DFT results

[DD-r2SCANH with spin-orbit coupling] Cs2SnBr2F2 (space group Pnma): difference between the lowest direct and fundamental band gaps (E_dir − Eg) in DD-r2SCANH = 0.00 eV
[DD-r2SCANH with spin-orbit coupling] AlCuTeSe (space group P2221): difference between the lowest direct and fundamental band gaps (E_dir − Eg) in DD-r2SCANH = 0.00 eV
[DD-r2SCANH with spin-orbit coupling] Ag2LiSbSeS3 (space group Pmn21): difference between the lowest direct and fundamental band gaps (E_dir − Eg) in DD-r2SCANH = 0.00 eV
[DD-r2SCANH with spin-orbit coupling] ordered Mg0.75Cd0.25Te (space group P-4m2): difference between the lowest direct and fundamental band gaps (E_dir − Eg) in DD-r2SCANH = 0.00 eV